HSE06 run on SnCdCu₂Te₃Se (Cm, no. 8) finished: theoretical min. direct gap = 0.65 eV, theoretical energy gap including spin-orbit interaction = 0.49 eV, theoretical SOC-corrected minimum direct gap = 0.49 eV
r2SCAN run on Zn₂AuTa (P4mm, no. 99) finished: real relative permittivity (n² − k²) at 633 nm = 2.2, imaginary part of the dielectric function at 633 nm = 23
r2SCAN run on Ni₂TiScH₆ (Amm2, no. 38) finished: ⟨V_Bader⟩(Sc) = 9.6 Å^3, ⟨V_Bader⟩(Ti) = 9.2 Å^3, ⟨V_Bader⟩(Ni) = 12.2 Å^3, ⟨V_Bader⟩(H) = 4.9 Å^3
r²SCAN+rVV10 run on LaTlOSe (C2/m, no. 12) finished: shortest La–O bond length = 2.35 Å, shortest Tl–Se bond length = 3.06 Å
r2SCAN run on Pt₃NiFe₂ (Cmmm, no. 65) (remark: metallic, and in good metals electrons carry most of the heat) finished: carrier thermal conductivity LσT at 300 K calculated with PBEsol = 150 W/(m·K), bulk-to-shear modulus ratio = 2.61, longitudinal acoustic velocity = 4.69 km s⁻¹, sound velocity vT (shear mode) = 2.36 km s⁻¹, Debye-averaged speed of sound = 2.65 km s⁻¹, Debye temperature = 330 K, κL,min = 0.92 W/(m·K)
r²SCAN+U run on MnOF (Pm, no. 6) finished: ⟨V_Bader⟩(Mn) = 8.0 Å^3, ⟨V_Bader⟩(O) = 13.0 Å^3, ⟨V_Bader⟩(F) = 12.4 Å^3
r²SCAN+rVV10 run on Bi₂Ba₅OS (P4/mmm, no. 123) finished: main component Vzz of the EFG tensor at Bi = 0.182 ×10²¹ V/m², (Vxx − Vyy)/Vzz at the Bi site = 0.00, absolute value of the nuclear quadrupole coupling constant of bismuth = 1.86 MHz, highest Bi NQR frequency = 0.310 MHz, main component Vzz of the EFG tensor at O = 5.55 ×10²¹ V/m², (Vxx − Vyy)/Vzz at the O site = 0.00
HSE06 run on CuNiS₂O₈ (P2₁/c, no. 14) finished: max abs(m) in Ni atomic spheres = 1.75 μB, max abs(m) in Cu atomic spheres = 0.79 μB
r2SCAN run on Ca6Mg3Zn (P21/m) finished: volume per atom = 32.1 Å³/atom
r2SCAN run on RuMnV (I4mm, no. 107) finished: V 3d PDOS at EF (states/eV/V atom) = 0.93, Mn 3d PDOS at EF (states/eV/Mn atom) = 0.51, Ru 4d PDOS at EF (states/eV/Ru atom) = 0.92
HSE06 run on C13H9N3O6S4 (P-1) finished: theoretical electronic band gap = 0.88 eV
r²SCAN+rVV10 run on C₁₅H₁₆N₂O₄S (P-1, no. 2) finished: 2p orbital population per N atom (occupied states) = 3.6, occupied N 2p band center relative to the valence band maximum = -5.87 eV, 3p orbital population per S atom (occupied states) = 4.4, occupied S 3p band center relative to the valence band maximum = -1.12 eV
r2SCAN run on Co₃Zr₂Si₄ (Cmce, no. 64) finished: main component Vzz of the EFG tensor at Zr = -6.57 ×10²¹ V/m², (Vxx − Vyy)/Vzz at the Zr site = 0.90, absolute value of the nuclear quadrupole coupling constant of zirconium = 27.9 MHz, highest Zr NQR frequency = 7.51 MHz
r²SCAN+U run on Cr₂BiSrO₆ (P1, no. 1) finished: electron effective mass along a direction 5° from [110] = 2.0 m_e, electron effective mass along a direction 22° from [1−10] = 8.5 m_e, me* (22° from c*) = 19 m_e
r2SCAN run on Rh₂Mg₂SrB (P4/mmm, no. 123) finished: 4d orbital population per Rh atom (occupied states) = 8.6, occupied Rh 4d band center relative to the Fermi level = -2.91 eV, 2p orbital population per B atom (occupied states) = 2.6, occupied B 2p band center relative to the Fermi level = -3.64 eV
r2SCAN run on Sn₂ScSr₃O₉ (P-3m1, no. 164) finished: bulk elastic modulus = 153 GPa
r²SCAN+U run on MoBiF₆ (R-3, no. 148) finished: G-modulus = 13.2 GPa, Young's modulus E = 30.9 GPa, negative ratio of transverse to axial strain = 0.17, crystal density = 5.36 g/cm^3, bulk modulus −V(∂P/∂V) = 12.0 GPa, universal anisotropy = 7.2
r2SCAN run on Sn₄ZnPd₃Ba₂ (P-4m2, no. 115) finished: formation energy from the elements = -0.68 eV atom⁻¹
r²SCAN+rVV10 run on PdSrSb (P-6m2, no. 187), 121Sb Mössbauer effect finished: δ(Sb) relative to InSb = 1.43 mm/s, nuclear quadrupole coupling constant of antimony = 1.87 mm/s, main component Vzz of the EFG tensor at Sb = -4.28 ×10²¹ V/m², (Vxx − Vyy)/Vzz at the Sb site = 0.00
r²SCAN+rVV10 run on Na2PdCl5 (Cmcm) finished: real relative permittivity (n² − k²) at 633 nm = 3.6, imaginary part of the dielectric function at 633 nm = 0.76
r2SCAN run on langasite-type CTAS finished: bulk elastic modulus = 114 GPa
r²SCAN+rVV10 run on Nb₂TaTe₆ (C2/m, no. 12) finished: volume per atom = 26.6 Å³/atom
r²SCAN+U run on Sr2CrReO6 (Fm-3m) finished: real relative permittivity (n² − k²) at 633 nm = 5.1, imaginary part of the dielectric function at 633 nm = 0.07
r2SCAN run on CoNa₂Se₂ (Ibam, no. 72) finished: bulk elastic modulus = 31 GPa
HSE06 run on Tl₆BrCl₅ (C2/m, no. 12) finished: theoretical electronic band gap = 2.94 eV
r2SCAN run on AgPtMgBa (R3m, no. 160) finished: D(EF) = 0.31 per eV per atom
r2SCAN run on Sn₂Ga₃Ni₅ (Cmcm, no. 63) finished: unscreened intraband plasma energy = 4.62 eV, minimum unscreened ħω_p over polarizations = 3.80 eV, first (lowest) plasmon energy = 16.07 eV, percentage of solar radiation absorbed by an opaque slab = 43 %, visible light transmission (VLT) through a 10 nm film = 32 %, hyperbolic bandwidth = 0.00 eV
HSE06 run on NbCuF₆ (R-3, no. 148) finished: theoretical electronic band gap = 1.95 eV
r²SCAN+rVV10 run on Th₂TlRb₃S₆ (C2/m, no. 12) finished: formation energy from the elements = -1.78 eV atom⁻¹
r2SCAN run on GaY₆P₂S₃ (C2/m, no. 12) finished: occupied P 3p band center relative to the Fermi level = -3.20 eV, 3p orbital population per S atom (occupied states) = 4.7, occupied S 3p band center relative to the Fermi level = -4.96 eV
r²SCAN with spin–orbit coupling run on C15H9ClO2 (P-1) finished: spin splitting of the valence band = 0.00 meV, VB spin-splitting coefficient α = 0.00 eV Å, energy separation of the spin-split conduction bands = 0.00 meV, coefficient α of the linear-in-k spin splitting in the conduction band = 0.00 eV Å
r2SCAN run on YCaSe₂F (P4/nmm, no. 129) finished: 4d orbital population per Y atom (occupied states) = 1.6, occupied Y 4d band center relative to the valence band maximum = -2.70 eV, 4p orbital population per Se atom (occupied states) = 4.9, occupied Se 4p band center relative to the valence band maximum = -2.08 eV, 2p orbital population per F atom (occupied states) = 5.8, occupied F 2p band center relative to the valence band maximum = -4.90 eV